alpha-hexaboron monoxide was studied in LAK, where its c33 equals 489 GPa, its c44 equals 194 GPa and its c66 equals 256 GPa.
Within DFT-HSE06, Fe₂MnSi (Fm3̄m) (remark: in its own antiferromagnetic order) is found to have a net magnetic moment μ of 0.00 μB/atom. In the lab, it shows a saturation moment per atom of 0.44 μB (L21, spontaneous magnetisation at 4.2 or 5 K).